Calculated properties

Crystal	Space group	System	Functional	Remark	Result
In₄AlGaP₄Sb₂	P1, No. 1	-	r²SCAN	-	atomic volume 26.5 Å^3/atom
Mg₂IrAl₃	P6₃/mmc, No. 194	-	PET-OMat-S (machine-learned potential)	without LO-TO splitting	top zone-centre optical mode 477 cm⁻¹
LaIr₂B₂N	I4/mmm, No. 139	-	HSE03	-	bulk modulus K 246 GPa
ZnHfN2	P3m1	at 20 GPa	GW (G₀W₀@r²SCAN)	-	calculated direct band gap 4.110 eV